Simulation summary

We ran r2SCAN+rVV10 on an O atom (bonded to P, and to Ru of the surface) of intact adsorbed BuPO3H2 on Ru(0001), with a quarter layer of O in hcp hollows (2×2) (coverage 0.57 per nm²) and found that its bond length O-P is 1.51 Å, its bond length O-Ru (to the surface) is 2.08 Å and its height above the adsorbate-free surface's top heavy atom is 0.9 Å.